First-principles data

Compound, Space group, Case, Theory, Result, expt.
LaGdO3, P3m1, "neutral Li interstitial, under +1% of biaxial strain in the (0001) plane, 30-atom cell, from the pure elements", DFT-PBE, formation energy 1.10 eV, -
rhombohedral In₂O₃ (0001), -, 4.8 Å slab, PBEsol+D3, calculated band gap 1.30 eV, "bulk In2O3 (corundum (α), R-3c): optical gap 3.7 eV"